Relaxed structures from a DFT study of these cases:
- Au on Si's site with added H near the interface of HfO2/SiO2 on Si0.75Ge0.25(001) strained to Si
- Au on Si's site near the interface of HfO2/SiO2 on Si0.75Ge0.25(001) strained to Si

They can include metastable forms and reference structures, such as a clean host or a free molecule. Learned potentials proposed many of the starting structures, and made any amorphous part.

A periodic cell (AuGe22H5Hf33O130Si99, charge -1, net moment 1 μB), relaxed in r2SCAN:
290
Lattice="10.8885 0 0 0 10.8885 0 1.0626 -0.3853 38.1647" pbc="T T T"
O 2.85 2.782 0.052
O 8.321 8.146 0.101
Si 4.055 3.88 0.215
Si 9.484 9.285 0.195
Si 1.607 1.763 0.327
Si 2.009 7.075 0.295
Si 4.081 9.402 0.275
Si 7.215 6.995 0.4
Si 7.514 1.816 0.485
Si 9.156 3.585 0.481
Ge 2.842 0.072 1.538
Si 0.254 8.157 1.492
Si 8.526 0.065 1.631
Si 5.687 2.794 1.591
Si 3.081 5.522 1.634
Ge 5.601 8.198 1.627
Ge 8.317 5.406 1.728
Ge 0.081 2.772 1.762
Si 4.312 1.4 2.927
Ge 1.572 4.228 2.996
Si 9.822 6.809 2.956
Si 1.529 9.539 2.964
Ge 7.033 9.63 2.969
Si 6.922 4.105 3.122
Si 4.346 6.822 3.106
Si 9.779 1.308 3.17
Ge 8.419 8.178 4.347
Si 5.631 0.071 4.364
Si 8.351 2.728 4.415
Ge 2.953 2.754 4.354
Si 0.216 5.529 4.429
Si 2.922 8.22 4.364
Si 0.271 -0.03 4.467
Si 5.661 5.484 4.506
Si 4.295 9.585 5.748
Si 1.608 1.383 5.793
Si 6.995 1.385 5.76
Si 4.273 4.123 5.79
Si 9.738 4.115 5.758
Si 7.053 6.843 5.81
Si 1.58 6.874 5.756
Si 9.756 9.536 5.78
Si 0.215 2.749 7.124
Si 5.67 8.23 7.125
Ge 8.377 0.021 7.155
Si 2.983 0.064 7.169
Ge 5.627 2.733 7.151
Ge 2.917 5.504 7.166
Si 8.423 5.489 7.161
Ge 11.085 8.167 7.181
Si 9.781 1.391 8.527
Si 1.523 4.118 8.522
Ge 7.024 4.136 8.537
Si 4.333 6.88 8.513
Si 4.303 1.392 8.598
Si 9.729 6.815 8.602
Si 7.011 9.54 8.554
Ge 1.588 9.588 8.555
Si 5.713 0.037 9.94
Si 11.082 0.035 9.944
Ge 8.385 2.706 9.948
Si 2.943 2.845 9.878
Si 5.659 5.542 9.889
Si 11.096 5.455 9.951
Ge 2.984 8.2 9.975
Si 8.37 8.203 9.951
Si 1.622 1.409 11.184
Si 4.338 4.199 11.24
Si 9.712 4.121 11.302
Si 1.566 6.814 11.329
Si 7.011 6.834 11.301
Si 4.385 9.59 11.324
Si 7.038 1.347 11.364
Si 9.713 9.559 11.363
H 4.477 2.037 11.811
Ge 2.993 0.099 12.627
Ge 11.068 2.654 12.558
Si 2.999 5.51 12.68
Ge 8.336 5.464 12.726
Si 11.095 8.174 12.711
Si 8.326 -0.012 12.812
Au 5.561 2.748 12.778
Ge 5.685 8.178 12.758
Ge 1.618 4.031 13.89
Si 1.639 9.561 13.91
Si 9.764 1.315 14.079
Si 9.763 6.825 14.089
Si 4.347 1.25 14.247
Si 6.989 4.074 14.152
Si 4.249 6.857 14.183
Ge 7.026 9.511 14.365
Si 10.968 5.19 15.233
Si 0.528 0.155 15.324
Si 2.644 2.428 15.273
Si 8.725 2.999 15.325
Si 5.89 5.73 15.448
Si 3.239 8.68 15.379
Si 5.031 10.297 15.512
Si 8.266 7.826 15.628
O 1.489 1.389 15.815
O 9.877 4.082 15.834
O 7.054 6.778 15.934
H 0.834 5.811 16.346
O 3.047 3.291 16.601
O 8.185 2.216 16.671
O 11.172 10.205 16.731
O 5.144 5.371 16.869
O 2.438 8.562 16.854
H 5.315 10.607 16.946
O 8.908 8.076 17.139
Si 1.264 9.323 17.69
Si 2.593 3.372 18.137
O 6.468 3.517 18.129
Si 7.867 2.702 18.168
O 10.026 5.899 18.178
O 1.068 3.962 18.275
Si 5.313 4.637 18.279
Si 9.778 7.489 18.373
O 11.205 8.244 18.447
O 9.223 3.455 18.698
O 2.692 1.899 18.782
O 3.824 4.218 18.811
Si 10.5 4.48 18.815
O 1.975 10.242 18.831
O 7.49 1.456 19.111
O 5.937 5.577 19.457
Si 2.062 0.73 19.674
O 8.984 7.713 19.811
O 11.442 1.238 20.043
O 6.664 10.049 20.146
Si 7.532 0.525 20.408
O 10.722 4.736 20.395
O 9.118 0.217 20.643
O 2.91 0.539 21.04
Si 6.373 5.169 20.959
Si 10.391 1.004 21.216
O 7.817 4.518 21.254
Si 9.184 7.966 21.398
Hf 5.993 8.77 21.458
O 5.274 4.134 21.595
O 6.366 6.635 21.684
O 7.055 1.202 21.792
O 3.239 5.735 21.828
O 10.345 8.933 21.776
Hf 9.707 4.441 21.981
O 10.032 2.391 22.062
O 4.142 8.208 22.063
O 7.839 8.542 22.226
O 2.836 3.119 22.325
Si 3.877 4.34 22.346
O 9.317 6.558 22.26
O 1.541 7.677 22.315
O 11.061 0.262 22.499
Si 3.003 7.161 22.535
O 5.394 10.246 22.73
Hf 3.13 1.008 22.937
O 11.28 4.79 23.311
Hf 0.687 9.214 23.29
Hf 7.568 6.605 23.493
O 2.582 9.931 23.457
Hf 6.569 0.828 23.677
O 4.89 1.929 23.733
O 1.585 1.794 23.903
O 3.832 4.57 24.008
O 6.457 4.976 23.984
Hf 10.429 1.52 24.111
O 8.848 4.84 24.122
O 8.401 1.957 24.161
O 3.333 7.177 24.211
O 5.869 7.583 24.215
Hf 1.836 3.807 24.331
Hf 4.436 9.165 24.278
O 11.452 7.808 24.825
Hf 10.419 6.013 24.887
O 8.716 7.43 24.948
O 10.624 10.582 24.893
O 6.213 10.125 25.044
Hf 5.027 5.894 25.145
O 3.709 0.314 25.221
Hf 7.495 3.58 25.171
O 10.989 3.049 25.419
O 1.368 5.458 25.627
O 6.57 1.648 25.696
Hf 4.53 2.174 25.867
O 2.708 2.991 26.061
O 5.578 3.985 26.098
Hf 2.147 7.295 26.168
O 3.706 8.749 26.186
O 6.69 6.249 26.486
O 3.749 5.998 26.669
O 8.594 9.749 26.679
O 9.781 5.976 26.766
Hf 6.811 -0.262 26.905
Hf 8.288 7.564 26.938
Hf 10.514 10.397 26.946
O 1.447 0.753 27.007
O 1.273 9.099 27.027
O 7.988 3.735 27.064
Hf 3.014 10.452 27.058
O 9.916 1.429 27.193
Hf 0.933 2.693 27.313
O 4.683 0.875 27.509
O 6.48 8.801 27.71
Hf 6.502 4.894 28.051
O 1.937 6.884 28.23
O 9.966 7.927 28.174
O 7.257 1.114 28.344
O 10.382 3.893 28.356
Hf 8.869 2.475 28.532
O 2.231 3.773 28.477
O 4.894 3.657 28.625
Hf 3.373 5.452 28.653
O 8.016 6.151 28.707
Hf 9.949 5.835 28.904
O 5.217 6.373 29.006
O 2.765 9.7 29.023
O 10.611 10.314 29.031
Hf 0.827 8.492 29.133
Hf 5.589 1.86 29.358
O 0.917 1.847 29.503
Hf 5.756 8.313 29.542
O 7.292 3.449 29.558
O 5.402 10.471 29.819
O 3.719 1.489 30.049
O 11.061 6.917 30.267
O 9.271 1.861 30.427
Hf 2.349 2.951 30.356
O 2.894 5.095 30.538
O 7.375 8.191 30.516
Hf 10.892 0.471 30.74
Hf 3.598 10.345 30.676
O 9.531 4.648 30.885
O 4.394 8.453 31.041
O 0.913 9.342 31.041
O 5.842 2.487 31.389
Hf 7.921 3.226 31.549
O 1.939 0.837 31.755
O 1.045 3.666 31.807
Si 10.567 4.484 32.106
Si 7.703 8.386 32.087
O 3.493 3.361 32.224
O 7.064 4.914 32.217
O 9.164 7.823 32.349
Hf 11.157 7.85 32.297
O 9.872 0.076 32.43
O 2.384 7.192 32.411
O 7.455 9.933 32.462
Hf 2.503 5.164 32.617
Si 4.825 2.582 32.666
O 7.795 1.685 32.775
O 11.225 5.793 32.773
O 6.491 7.573 32.9
O 3.202 9.819 32.852
O 4.255 1.096 33.029
Si 8.398 0.228 33.075
Si 2.741 0.457 33.144
O 4.716 5.925 33.09
Hf 4.045 7.932 33.113
O 9.74 3.57 33.202
Si 6.366 5.92 33.237
O 5.438 3.304 33.992
O 11.188 8.712 34.078
O 1.917 0.765 34.46
O 2.432 5.178 34.575
O 7.179 5.824 34.647
O 8.249 0.049 34.697
Si 9.968 3.421 34.868
O 3.406 7.591 34.964
O 11.498 2.871 35.19
O 8.773 2.493 35.396
O 9.63 4.903 35.4
O 9.251 7.459 35.376
O 3.479 2.534 35.458
Si 5.106 2.789 35.526
Si 10.748 8.13 35.514
Si 1.948 1.952 35.579
Si 8.482 6.05 35.608
Si 2.429 6.431 35.599
Si 7.795 1.225 35.71
O 6.182 1.552 35.657
O 11.808 6.96 35.862
O 5.443 3.794 36.762
O 10.815 9.208 36.754
O 1.857 1.269 37.04
O 2.841 5.866 37.065
O 7.871 5.98 37.107
O 8.128 0.764 37.208
H 5.793 9.587 37.229
H 10.711 3.629 37.322
O 4.032 7.916 37.953

A periodic cell (AuGe22H5Hf33O130Si99, charge +1, net moment 1 μB), relaxed in HSE06:
290
Lattice="10.8885 0 0 0 10.8885 0 1.0626 -0.3853 38.1647" pbc="T T T"
O 2.84 2.776 0.119
Si 4.043 3.874 0.22
O 8.307 8.15 0.168
Si 9.474 9.279 0.198
Si 1.594 1.757 0.331
Si 1.997 7.075 0.284
Si 4.066 9.406 0.275
Si 7.201 6.993 0.401
Si 7.495 1.811 0.489
Si 9.132 3.576 0.494
Ge 2.826 0.07 1.546
Si 0.242 8.151 1.492
Si 8.515 0.062 1.63
Si 5.673 2.794 1.602
Si 3.065 5.521 1.63
Ge 5.58 8.192 1.627
Ge 8.296 5.398 1.737
Ge 0.059 2.762 1.766
Si 4.291 1.402 2.923
Si 9.806 6.803 2.946
Ge 1.548 4.231 2.982
Si 1.511 9.532 2.961
Ge 7.013 9.631 2.955
Si 6.906 4.099 3.132
Si 4.327 6.815 3.103
Si 9.76 1.299 3.172
Si 5.612 0.076 4.348
Ge 2.918 2.751 4.345
Ge 8.398 8.173 4.33
Si 8.342 2.724 4.416
Si 0.189 5.523 4.421
Si 2.902 8.212 4.354
Si 0.252 -0.04 4.464
Si 5.64 5.48 4.505
Si 6.979 1.377 5.742
Si 1.552 6.868 5.735
Si 4.275 9.591 5.716
Si 1.575 1.379 5.79
Si 4.245 4.116 5.771
Si 9.726 4.11 5.76
Si 7.04 6.837 5.798
Si 9.737 9.524 5.764
Ge 8.358 0.013 7.139
Si 2.954 0.05 7.144
Ge 5.608 2.728 7.125
Si 11.079 2.744 7.143
Ge 2.885 5.493 7.143
Si 5.656 8.25 7.083
Si 8.408 5.484 7.155
Ge 11.059 8.154 7.17
Si 4.282 6.93 8.433
Si 9.734 1.38 8.529
Si 1.522 4.109 8.531
Ge 6.985 4.137 8.518
Si 7.018 9.512 8.531
Ge 1.55 9.59 8.533
Si 4.3 1.363 8.553
Si 9.721 6.795 8.596
Si 5.622 5.627 9.795
Si 5.664 -0.021 9.899
Si 11.047 0.033 9.934
Si 2.941 2.773 9.856
Si 8.363 8.181 9.946
Ge 8.309 2.696 9.976
Si 11.072 5.424 9.957
Ge 2.94 8.187 9.951
Si 4.255 4.298 11.111
Si 1.595 1.395 11.169
Si 7.008 1.217 11.346
Si 9.68 4.091 11.306
Si 1.557 6.784 11.312
Si 6.983 6.826 11.284
Si 4.367 9.543 11.296
Si 9.71 9.539 11.344
H 5.803 3.814 11.481
Ge 3.002 0.1 12.558
Ge 11.056 2.641 12.555
Ge 8.287 5.433 12.716
Si 3.01 5.516 12.727
Si 11.098 8.154 12.71
Si 8.332 -0.05 12.847
Au 5.583 2.685 12.782
Ge 5.688 8.18 12.754
Ge 1.593 4.037 13.876
Si 1.658 9.565 13.882
Si 9.775 1.301 14.082
Si 9.732 6.808 14.076
Si 4.364 1.236 14.196
Si 4.259 6.894 14.195
Si 6.986 4.092 14.255
Ge 7.037 9.481 14.373
Si 10.942 5.185 15.23
Si 0.557 0.144 15.308
Si 2.665 2.475 15.26
Si 8.729 2.943 15.364
Si 3.243 8.714 15.378
Si 5.844 5.76 15.509
Si 5.056 10.316 15.495
O 1.581 1.348 15.712
Si 8.273 7.807 15.655
O 9.861 4.062 15.787
O 7.059 6.76 15.925
H 0.807 5.816 16.331
O 3.041 3.296 16.595
O 8.204 2.161 16.69
O 11.209 10.219 16.708
O 2.458 8.595 16.833
O 5.096 5.421 16.905
H 5.319 10.696 16.91
O 8.931 8.064 17.128
Si 1.284 9.341 17.702
O 6.479 3.546 18.002
Si 2.583 3.366 18.15
Si 7.858 2.712 18.179
O 10.055 5.904 18.16
O 1.068 3.974 18.252
Si 5.316 4.632 18.297
Si 9.799 7.485 18.388
O 11.224 8.244 18.404
O 9.219 3.478 18.648
O 2.665 1.883 18.746
O 3.832 4.189 18.801
Si 10.502 4.487 18.831
O 1.988 10.252 18.828
O 7.429 1.515 19.144
O 5.959 5.539 19.463
Si 2.065 0.736 19.698
O 9.008 7.726 19.799
O 11.445 1.229 20.05
O 6.652 10.07 20.137
Si 7.517 0.539 20.421
O 10.711 4.727 20.395
O 9.114 0.255 20.587
O 2.927 0.563 21.038
Si 6.38 5.175 20.989
Si 10.376 1.014 21.219
O 7.817 4.515 21.259
Si 9.189 7.976 21.399
Hf 5.987 8.794 21.474
O 5.268 4.154 21.607
O 6.374 6.653 21.67
O 7.067 1.194 21.813
O 3.239 5.751 21.836
O 10.358 8.933 21.762
Hf 9.702 4.45 22.011
O 4.144 8.219 22.03
O 10.027 2.402 22.053
O 9.306 6.564 22.241
O 7.847 8.555 22.209
O 2.847 3.137 22.339
O 1.55 7.698 22.313
Si 3.876 4.363 22.367
O 11.018 0.263 22.502
Si 3.01 7.183 22.535
O 5.397 10.257 22.748
Hf 3.135 1.027 22.956
O 11.27 4.797 23.319
Hf 0.69 9.224 23.294
O 2.583 9.949 23.449
Hf 7.569 6.634 23.501
Hf 6.571 0.839 23.704
O 4.888 1.935 23.747
O 1.573 1.809 23.883
O 3.829 4.596 24.019
O 6.462 5.007 23.99
Hf 10.427 1.532 24.119
O 8.847 4.858 24.112
O 8.398 1.98 24.168
O 3.343 7.208 24.206
O 5.87 7.607 24.208
Hf 1.834 3.821 24.345
Hf 4.432 9.189 24.299
O 11.454 7.819 24.824
Hf 10.417 6.025 24.9
O 10.631 10.602 24.9
O 8.723 7.435 24.952
O 6.208 10.147 25.065
O 3.701 0.327 25.226
Hf 7.489 3.602 25.182
Hf 5.032 5.913 25.155
O 10.996 3.056 25.423
O 1.368 5.475 25.624
O 6.569 1.67 25.699
Hf 4.53 2.185 25.878
O 2.704 2.996 26.057
O 5.575 4.002 26.095
Hf 2.146 7.309 26.176
O 3.698 8.768 26.193
O 6.69 6.26 26.491
O 3.746 6.021 26.673
O 8.598 9.759 26.688
O 9.778 5.987 26.774
Hf 6.815 -0.256 26.927
O 1.446 0.765 27.021
Hf 8.292 7.573 26.951
O 1.27 9.111 27.036
Hf 10.517 10.419 26.954
O 7.976 3.746 27.076
Hf 3.008 10.464 27.075
O 9.92 1.448 27.206
Hf 0.926 2.702 27.325
O 4.682 0.887 27.511
O 6.499 8.807 27.727
Hf 6.501 4.91 28.061
O 1.931 6.89 28.231
O 9.966 7.924 28.186
O 7.252 1.128 28.351
O 10.377 3.903 28.367
Hf 8.863 2.488 28.542
O 2.233 3.774 28.484
O 4.899 3.667 28.628
Hf 3.368 5.458 28.654
O 8.015 6.165 28.71
Hf 9.947 5.847 28.91
O 5.208 6.384 29.011
O 2.76 9.707 29.034
O 10.612 10.318 29.033
Hf 0.823 8.501 29.137
Hf 5.586 1.872 29.363
O 0.912 1.856 29.523
O 7.287 3.455 29.572
Hf 5.762 8.32 29.554
O 5.393 10.468 29.807
O 3.723 1.496 30.064
O 11.056 6.928 30.278
O 9.257 1.861 30.433
Hf 2.348 2.958 30.364
O 2.886 5.095 30.539
O 7.374 8.207 30.539
Hf 10.883 0.474 30.744
Hf 3.599 10.353 30.681
O 9.534 4.637 30.918
O 0.898 9.348 31.045
O 4.404 8.469 31.059
O 5.849 2.481 31.406
Hf 7.92 3.227 31.558
O 1.939 0.836 31.765
O 1.057 3.675 31.826
Si 10.577 4.483 32.128
Si 7.708 8.4 32.103
O 3.503 3.376 32.224
O 7.068 4.911 32.247
Hf 11.154 7.851 32.294
O 9.873 0.085 32.441
O 2.392 7.202 32.423
O 9.165 7.839 32.368
O 7.458 9.943 32.487
Hf 2.51 5.177 32.613
Si 4.822 2.587 32.67
O 7.81 1.699 32.805
O 11.235 5.799 32.778
O 6.501 7.58 32.917
O 3.212 9.831 32.863
Si 8.405 0.238 33.086
O 4.245 1.113 33.053
O 4.727 5.942 33.106
Hf 4.053 7.943 33.117
Si 2.739 0.463 33.151
O 9.77 3.573 33.24
Si 6.374 5.931 33.248
O 5.423 3.302 34.009
O 11.19 8.7 34.094
O 1.917 0.774 34.469
O 2.431 5.19 34.58
O 8.259 0.054 34.712
O 7.184 5.835 34.664
Si 9.98 3.42 34.892
O 3.418 7.602 34.981
O 11.504 2.873 35.246
O 8.797 2.487 35.438
O 9.625 4.893 35.443
O 9.264 7.449 35.417
O 3.482 2.521 35.506
Si 5.105 2.78 35.529
Si 10.759 8.122 35.521
Si 1.95 1.946 35.591
Si 8.484 6.047 35.617
Si 2.441 6.442 35.592
Si 7.802 1.229 35.712
O 6.192 1.56 35.674
O 11.828 6.975 35.902
O 5.433 3.774 36.787
O 10.804 9.198 36.775
O 1.86 1.253 37.056
O 2.85 5.869 37.067
O 7.865 5.984 37.12
O 8.107 0.767 37.225
H 5.783 9.596 37.239
H 10.698 3.637 37.349
O 4.006 7.933 37.984

A periodic cell (AuGe22H5Hf33O130Si99), relaxed in HSE06:
290
Lattice="10.8885 0 0 0 10.8885 0 1.0626 -0.3853 38.1647" pbc="T T T"
O 2.839 2.758 0.097
O 8.309 8.134 0.148
Si 4.041 3.855 0.227
Si 9.473 9.266 0.206
Si 1.594 1.741 0.335
Si 1.997 7.063 0.293
Si 4.065 9.391 0.284
Si 7.202 6.981 0.408
Si 7.493 1.799 0.496
Si 9.13 3.564 0.5
Si 0.241 8.136 1.499
Si 8.509 0.047 1.633
Ge 2.824 0.054 1.553
Si 5.668 2.772 1.609
Si 3.065 5.505 1.631
Ge 5.581 8.179 1.633
Ge 8.297 5.387 1.743
Ge 0.06 2.749 1.768
Si 4.292 1.378 2.939
Ge 1.552 4.213 2.99
Si 9.809 6.791 2.96
Si 1.51 9.517 2.969
Ge 7.013 9.616 2.967
Si 6.902 4.085 3.131
Si 4.328 6.797 3.106
Si 9.756 1.286 3.172
Ge 8.4 8.162 4.341
Si 5.609 0.046 4.368
Ge 2.923 2.736 4.353
Si 8.335 2.71 4.415
Si 0.199 5.508 4.429
Si 2.902 8.192 4.358
Si 5.641 5.465 4.509
Si 0.246 10.836 4.464
Si 6.974 1.365 5.749
Si 4.274 9.548 5.74
Si 1.571 1.363 5.788
Si 4.249 4.103 5.781
Si 9.723 4.096 5.756
Si 7.039 6.824 5.803
Si 1.562 6.852 5.752
Si 9.735 9.518 5.776
Si 2.944 0.026 7.137
Ge 8.355 0.008 7.146
Ge 5.607 2.715 7.136
Si 11.075 2.731 7.133
Si 5.65 8.196 7.122
Ge 2.9 5.48 7.164
Si 8.415 5.479 7.15
Ge 11.063 8.144 7.174
Si 4.268 1.349 8.541
Si 9.737 1.381 8.534
Si 1.51 4.098 8.519
Ge 7.004 4.132 8.511
Si 4.318 6.846 8.516
Si 7.003 9.508 8.532
Ge 1.557 9.566 8.547
Si 9.719 6.794 8.602
Si 2.917 2.768 9.842
Si 5.649 -0.017 9.877
Si 11.039 0.018 9.93
Si 5.644 5.497 9.906
Si 8.349 8.181 9.943
Ge 8.328 2.715 9.962
Si 11.084 5.427 9.953
Ge 2.961 8.168 9.961
Si 1.582 1.384 11.155
Si 4.349 4.054 11.189
Si 6.894 1.342 11.293
Si 9.689 4.12 11.317
Si 1.58 6.769 11.324
Si 7.003 6.82 11.309
Si 4.362 9.556 11.298
Si 9.668 9.566 11.347
Ge 11.062 2.651 12.542
Ge 2.997 0.115 12.559
H 6.625 4.104 12.638
Si 3.056 5.437 12.684
Ge 5.686 8.186 12.748
Si 11.117 8.198 12.7
Si 8.245 0.036 12.808
Ge 8.433 5.573 12.764
Au 5.628 2.75 12.886
Ge 1.604 4.034 13.876
Si 1.663 9.594 13.873
Si 9.758 1.312 14.051
Si 9.824 6.907 14.149
Si 4.322 1.253 14.178
Si 4.247 6.875 14.166
Si 7.097 4.219 14.276
Ge 7.012 9.532 14.36
Si 11.001 5.216 15.246
Si 0.53 0.152 15.297
Si 2.632 2.441 15.261
Si 8.79 2.984 15.346
Si 3.232 8.698 15.356
Si 5.879 5.834 15.489
Si 5.012 10.322 15.477
Si 8.28 7.892 15.662
O 1.483 1.391 15.765
O 9.915 4.093 15.816
O 7.047 6.872 15.956
H 0.892 5.799 16.357
O 3.034 3.287 16.588
O 8.22 2.218 16.67
O 11.183 10.204 16.693
O 2.441 8.582 16.823
O 5.142 5.43 16.883
H 5.277 10.667 16.904
O 8.925 8.124 17.157
Si 1.278 9.346 17.677
O 6.482 3.547 18.041
Si 2.59 3.388 18.133
Si 7.875 2.73 18.164
O 10.052 5.934 18.16
O 1.075 3.997 18.266
Si 5.326 4.651 18.276
Si 9.799 7.518 18.388
O 11.227 8.27 18.433
O 9.225 3.502 18.662
O 2.676 1.92 18.773
O 3.837 4.223 18.779
Si 10.507 4.515 18.818
O 1.991 10.276 18.794
O 7.476 1.509 19.12
O 5.958 5.561 19.457
Si 2.063 0.747 19.673
O 9.009 7.737 19.813
O 11.44 1.231 20.037
O 6.659 10.08 20.133
Si 7.524 0.551 20.407
O 10.709 4.756 20.39
O 9.113 0.25 20.618
O 2.914 0.56 21.027
Si 6.375 5.184 20.975
Si 10.385 1.019 21.214
O 7.813 4.529 21.265
Si 9.187 7.982 21.406
Hf 5.991 8.795 21.453
O 5.265 4.161 21.599
O 6.366 6.656 21.672
O 7.054 1.215 21.793
O 3.235 5.759 21.834
O 10.344 8.944 21.792
Hf 9.704 4.458 21.994
O 4.15 8.225 22.048
O 10.035 2.408 22.05
O 7.837 8.555 22.212
O 2.842 3.145 22.329
O 9.309 6.571 22.253
O 1.552 7.71 22.312
Si 3.873 4.368 22.356
O 11.043 0.276 22.496
Si 3.009 7.189 22.535
O 5.409 10.253 22.736
Hf 3.126 1.032 22.933
O 11.268 4.801 23.316
Hf 0.695 9.235 23.297
O 2.591 9.957 23.449
Hf 7.564 6.629 23.496
Hf 6.571 0.845 23.682
O 4.88 1.93 23.733
O 1.579 1.818 23.884
O 3.829 4.597 24.011
O 6.459 5.002 23.991
Hf 10.43 1.541 24.109
O 8.844 4.859 24.115
O 8.399 1.98 24.16
O 3.339 7.208 24.208
O 5.869 7.6 24.219
Hf 1.834 3.827 24.34
Hf 4.439 9.189 24.289
O 11.454 7.826 24.824
Hf 10.414 6.031 24.891
O 8.717 7.436 24.95
O 10.633 10.61 24.895
O 6.213 10.15 25.052
O 3.706 0.326 25.232
Hf 7.49 3.602 25.178
Hf 5.03 5.91 25.155
O 10.996 3.058 25.421
O 1.365 5.48 25.619
O 6.566 1.672 25.685
Hf 4.528 2.182 25.866
O 2.705 3.002 26.054
O 5.575 4 26.096
Hf 2.147 7.311 26.172
O 3.7 8.768 26.188
O 6.689 6.26 26.492
O 3.743 6.019 26.671
O 8.602 9.76 26.682
O 9.779 5.99 26.768
Hf 6.819 -0.252 26.913
Hf 8.292 7.573 26.946
Hf 10.52 10.421 26.949
O 1.45 0.766 27.019
O 1.273 9.114 27.034
O 7.977 3.745 27.073
Hf 3.013 10.464 27.073
O 9.922 1.448 27.204
Hf 0.929 2.703 27.32
O 4.686 0.893 27.509
O 6.497 8.816 27.721
Hf 6.502 4.91 28.059
O 1.934 6.894 28.228
O 9.966 7.925 28.184
O 7.253 1.131 28.341
O 10.378 3.905 28.361
Hf 8.865 2.489 28.54
O 2.233 3.777 28.48
O 4.899 3.674 28.633
Hf 3.37 5.46 28.654
O 8.017 6.164 28.708
Hf 9.949 5.848 28.906
O 5.209 6.39 29.006
O 2.764 9.708 29.035
O 10.614 10.319 29.029
Hf 0.824 8.501 29.136
Hf 5.588 1.873 29.36
O 0.914 1.858 29.518
Hf 5.761 8.326 29.55
O 7.29 3.454 29.569
O 5.397 10.475 29.808
O 3.723 1.498 30.057
O 11.058 6.925 30.272
O 9.259 1.86 30.428
Hf 2.349 2.96 30.361
O 2.886 5.095 30.536
O 7.372 8.206 30.532
Hf 10.885 0.474 30.741
Hf 3.603 10.357 30.682
O 9.535 4.635 30.913
O 0.894 9.346 31.043
O 4.407 8.473 31.056
O 5.848 2.482 31.403
Hf 7.921 3.227 31.557
O 1.939 0.833 31.759
O 1.057 3.673 31.822
Si 10.577 4.481 32.126
Si 7.708 8.396 32.098
O 3.503 3.375 32.219
O 7.068 4.91 32.243
Hf 11.155 7.85 32.298
O 9.874 0.084 32.435
O 2.393 7.2 32.418
O 9.166 7.834 32.356
O 7.461 9.939 32.48
Hf 2.51 5.174 32.615
Si 4.823 2.585 32.669
O 7.809 1.693 32.793
O 11.235 5.797 32.773
O 6.503 7.578 32.912
O 3.208 9.827 32.859
O 4.244 1.106 33.036
Si 8.406 0.234 33.084
Si 2.737 0.46 33.148
O 4.728 5.94 33.101
Hf 4.052 7.94 33.119
O 9.768 3.57 33.234
Si 6.375 5.929 33.249
O 5.422 3.296 34.007
O 11.182 8.699 34.093
O 1.913 0.77 34.463
O 2.437 5.188 34.576
O 8.259 0.05 34.706
O 7.183 5.832 34.662
Si 9.979 3.415 34.892
O 3.416 7.597 34.975
O 11.504 2.867 35.236
O 8.791 2.481 35.423
O 9.623 4.889 35.434
O 9.26 7.444 35.406
O 3.48 2.513 35.49
Si 5.104 2.772 35.532
Si 10.754 8.119 35.524
Si 1.949 1.938 35.594
Si 8.483 6.042 35.622
Si 2.44 6.436 35.596
Si 7.801 1.222 35.714
O 6.19 1.548 35.66
O 11.824 6.966 35.883
O 5.435 3.761 36.787
O 10.807 9.189 36.776
O 1.861 1.241 37.051
O 2.845 5.864 37.066
O 7.864 5.975 37.12
O 8.11 0.763 37.221
H 5.779 9.581 37.244
H 10.684 3.613 37.346
O 4.008 7.916 37.979
